DFT results

MoSi2 in I4/mmm, C11b structure, in hydrostatic tension
functional: RPBE
hydrostatic tensile stress at a mean linear strain of 0.8%: 4.47 GPa
hydrostatic tensile stress at a mean linear strain of 2%: 10.3 GPa
hydrostatic tensile stress at a mean linear strain of 4%: 17.8 GPa
hydrostatic tensile stress at a mean linear strain of 6%: 23.1 GPa
hydrostatic tensile stress at a mean linear strain of 8%: 26.7 GPa
hydrostatic tensile stress at a mean linear strain of 10%: 28.9 GPa

Ga2O3 (gallium sesquioxide) in C2/m, β-gallia-type structure, axes b < c < a, β = 104°, in hydrostatic tension
functional: RPBE
hydrostatic tensile stress at a mean linear strain of 3.5%: 11.5 GPa